r²SCAN+rVV10 predicts that Ag2 La1 Sb2 (Cmcm) has a mean imaginary dielectric constant ε₂ due to interband transitions at wavelengths of 800 to 2500 nm of 21.

DFT-r2SCAN gives Tc3Pt (P63/mmc) a mean imaginary dielectric constant ε₂ due to interband transitions at wavelengths of 800 to 2500 nm of 48.

DFT-r2SCAN gives Cu3 O12 Sn4 (Im$\bar{3}$) a mean imaginary dielectric constant ε₂ due to interband transitions at wavelengths of 800 to 2500 nm of 0.49.

DFT-r2SCAN gives Ir2 Si2 U1 (I4/mmm) a mean imaginary dielectric constant ε₂ due to interband transitions at wavelengths of 800 to 2500 nm of 27.